| crystal | symmetry | theory | reflectance (λ = 450 nm) [%] | reflectance (λ = 550 nm) [%] | reflectance (λ = 633 nm) [%] | reflectance (λ = 650 nm) [%] |
|---|---|---|---|---|---|---|
| Ba2Pt3InGa4 | P-4m2 | r2SCAN | 48 | 61 | 58 | 60 |